DFT results

At the r2SCAN level, NaCrTiO4 (space group No. 14) shows a K0 of 159 GPa. At the r2SCAN level, La4CuGaAs2F2 (space group P63/mmc) shows a γ (most stable face and termination) of 0.56 J m-2 and a WF of the most easily formed facet in its most stable termination of 1.68 eV. According to r²SCAN+rVV10, ordered Cs0.5Rb0.5CO2 (space group No. 14) has a shear modulus of elasticity of 10 GPa and a modulus of elasticity of 26 GPa. At the r2SCAN level, barium ruthenate (BaRuO3) (space group No. 194) shows a Wulff-shape surface energy Σγ_hkl A_hkl/ΣA_hkl of 0.90 J m-2, a fraction of the Wulff shape covered by the predominant {hkl} family of 40 %, a Wulff shape flatness of 1 and a formation energy at a particle size of 5 nm of -1.928 eV atom⁻¹. According to B3LYP, NaGeTaO5 (space group C2/c) has a calculated direct gap Eg^dir of 5.50 eV and a density of 5.52 g/cm³. According to PBEsol, Ti5ZnSb3 (space group P63/mcm) has a density of 7.17 g/cm³, an energy relative to competing phases of -62 meV/atom and a DOS(EF) of 0.53 per eV per atom. At the r2SCAN level, LaPtP (space group No. 187) shows a net spin moment of 0.00 Bohr magnetons per atom. According to r²SCAN, against HSE06's band edges, an interstitial hydrogen atom (H_i) in Mg15SnTe16 (space group No. 217) has an acceptor ionisation energy (EA − EV) of 0.86 eV, a min(ET − EV, EC − ET) for the deepest defect level of 0.86 eV and a formation energy of H_i⁺ at the VBM of 1.13 eV. At the r2SCAN level, Ba9W7O27 (space group R-3m) shows a shear modulus of elasticity of 70 GPa and a modulus of elasticity of 178 GPa. According to r2SCAN, Mn2CoSn3 (space group No. 65) has a net spin moment of 1.34 Bohr magnetons per atom. At the HSE06 level, Mg8Si7PoF48 (space group No. 148) shows a net spin moment of 0.00 Bohr magnetons per atom. According to RPBE, a (10-10)-oriented surface of CaMg4Zn (space group No. 187) has an Ead of N using RPBE of -0.94 eV. At the r2SCAN level, GaAl2CrVSiO12 (space group No. 2) shows a net spin moment of 0.00 Bohr magnetons per atom. According to r²SCAN+rVV10, a (11-20)-oriented surface of Ru2ZnSn (space group No. 194) has a γ_surf of 1.72 J m-2. At the HSE06 level, Li4Sr2CaSi2N6 (space group No. 12) shows a calculated electronic band gap of 3.44 eV. According to r2SCAN, IrOs2O6 (space group No. 58) has an E_form of -1.03 eV atom⁻¹. At the r2SCAN level, Ni2Pt (space group No. 11) shows a shear modulus of elasticity of 94 GPa and a modulus of elasticity of 245 GPa. According to r²SCAN+rVV10, a neutral vacancy on the zinc sublattice (V_Zn) in Mg2Zn16P6Se9 (space group No. 22) has a net magnetic moment of the vacancy supercell relative to the pristine supercell of 0.00 μB. At the r2SCAN level, the (100) surface of RhSiTe (space group P21/c) shows an adsorption energy of intact H2 (r²SCAN) of -0.23 eV. At the BEEF-vdW, on RPBE's structures level, a (100)-oriented surface of PtGa (space group No. 198) (slab: large) shows an O adsorption energy (BEEF-vdW) of 0.73 eV, a ΔE_CO* (BEEF-vdW) of -1.04 eV and a ΔE_O* − ΔE_CO* (BEEF-vdW) of 1.77 eV. At the r2SCAN level, LiZr2Ta3N6 (space group No. 193) shows a calculated electronic band gap of 0.00 eV. According to r²SCAN+rVV10, RaZn3O4 (space group No. 13) has a net spin moment of 0.00 Bohr magnetons per atom. According to r2SCAN, NaCu3Zr2O6 (space group No. 12) has a calculated electronic band gap of 2.49 eV. According to r2SCAN, HfTeCl3 (space group No. 13) has a K0 of 8 GPa. According to the study of adsorption in HSE06 (starting from r²SCAN's structures), a (001)-oriented surface of ScHfN2 (space group No. 129) has a HSE06 adsorption energy of H of -0.41 eV. According to r²SCAN+U, Ruddlesden–Popper Sr3Fe2O5F2 has a K0 of 118 GPa. At the r2SCAN level, orthorhombic perovskite NGO shows an E_form of -2.93 eV atom⁻¹. At the r2SCAN level, a (10-11)-oriented surface of YZr2 (space group No. 191) shows an E_vac − EF of 3.50 eV. At the HSE06+D3 level, Ba2CuMgO2TeF (space group No. 129) shows a calculated direct gap Eg^dir of 2.11 eV, a calculated band gap including spin-orbit coupling of 1.87 eV, a density of 6.29 g/cm³ and an energy relative to competing phases of 80 meV/atom. At the r2SCAN level, HfS2 (space group P-3m1) shows a K0 of 28 GPa. As measured, HfS2 (P-3m1) has a bulk modulus of 31.9 GPa. At the r²SCAN+rVV10 level, a (100)-oriented surface of cubic boron phosphide (remark: may be polar) shows a γ_surf of 2.64 J m-2. According to r2SCAN, a (013)-oriented surface of WNiB (space group No. 62) (spin-restricted) has a γ_surf of 3.35 J m-2.